Computed values

PET-OMat-S (machine-learned potential) predicts that Cs4Cu3Ag (Pmm2) (+1% biaxial strain in the (001) plane) has a volume per atom of 41 Å^3/atom.
B3LYP predicts that AlGa3P2Sb2 (Cmm2) has a theoretical smallest valence-to-conduction band gap at the same k-point of 1.184 eV, an isotropic shear modulus μ (Hill approximation) of 41.88 GPa, a Young's modulus E in the Hill approximation of 101.7 GPa, a polycrystalline Poisson's ratio ν (Hill average) of 0.214, a Vickers hardness (empirical model) of 6.324 GPa and a polycrystalline longitudinal sound velocity of 5.105 km s⁻¹.
MS-PBEl gives Pd5ScSi (P4/mmm) a theoretical band gap of 0.0 eV.
r2SCAN meta-GGA gives BrCs2INa2O (I4mm) a volume per atom of 33 Å^3/atom.